DFT results

r2SCAN meta-GGA predicts that the (001) facet of YScN2 (yttrium scandium nitride) (No. 141) (7.0 Å thick film) has an ionization potential of 3.4 eV.